Calculated properties

| compound | space group | theory | mean distance from the Pd site to its 10 nearest neighbours [Å] |
|---|---|---|---|
| monoclinic intermetallic Ni₄PdAgIn₆ | #10 | r2SCAN meta-GGA | 2.691 |